Computed values

zero-bias MIM junction of FE Hf$_{0.5}$Zr$_{0.5}$O$_{2}$(111) (Pca2_1) with Ru(0001) on both sides, 6 cation planes thick, ordered alloy, hcp Ru strained to fit the film, abrupt single-domain model, polarization counted from cubic fluorite, with Ta in place of the metal of the electrode's first plane at its top interface, polarized away from the top interface, planes counted from the interface that the polarization points away from; r²SCAN+rVV10 (remark: not checked against measurements; an electrode reconstructed); layer-averaged cation Bader charge (cation layer 1): 2.52 e; layer-averaged cation Bader charge (cation layer 2): 2.67 e; layer-averaged cation Bader charge (cation layer 3): 2.67 e; layer-averaged cation Bader charge (cation layer 4): 2.67 e; layer-averaged cation Bader charge (cation layer 5): 2.67 e; layer-averaged cation Bader charge (cation layer 6): 2.51 e